Calculated properties

According to rev-vdW-DF2, Rh(EtCp)(cod) adsorbed on Rh(211) precovered with 11.2 H per nm² (1.78 nm² cell, cod: 1,5-cyclooctadiene) (remark: an adsorbate's ring lies on the surface, and has nearly left its metal) has a q_Bader(ads) of 0.25 e, a Δφ on adsorption of -1.34 eV and an upper end of the adsorbate's harmonic vibrational spectrum of 3100 1/cm.
At the rev-vdW-DF2 level, CH3O on Ir(111) with 7.8 preadsorbed CO per nm² (1.03 nm² cell) (remark: the layer rearranges into a higher form than its reference, and a lower one may exist) shows a q_Bader(ads) of -0.37 e, a Δφ on adsorption of -0.29 eV and an upper end of the adsorbate's harmonic vibrational spectrum of 3015 1/cm.
At the rev-vdW-DF2 level, CHOH on Mo(110) with 3.6 preadsorbed PF3 per nm² (1.12 nm² cell) shows a q_Bader(ads) of -0.73 e, a Δφ on adsorption of -0.11 eV and an upper end of the adsorbate's harmonic vibrational spectrum of 3474 1/cm.
According to rev-vdW-DF2, CH3 adsorbed on Ru(10-15) precovered with 1.8 PhEt per nm² (1.69 nm² cell, PhEt: ethylbenzene) has a q_Bader(ads) of -0.35 e, a Δφ on adsorption of -0.09 eV and an upper end of the adsorbate's harmonic vibrational spectrum of 2811 1/cm.